In the lab, bulk CuInTe2 (I-42d) shows a band gap of 0.96 eV. the copper indium telluride (11-20) surface (space group P3m1, #156) (6.6 Å film) was studied in HSE06, where its computed Eg equals 1.12 eV.

Within r2SCAN+rVV10, a (001) film of Nb (about 12 Å thick, with Mo for the outermost Nb) is found to have a computed Eg of 0.00 eV.